Calculated properties

Formula & Space group & Theory & Remark & Largest atom-resolved magnetic moment [μ_B] & Volume magnetization μ$_{0M}$ [T] & Energy by which FM order is favored over the best competing order [meV per magnetic atom] \\
\hline
ZrCr$_2$ZnSe$_6$ & Cm & r2SCAN+rVV10 & the magnetic order is undecided & 2.91 & 0.32 & 0.0 \\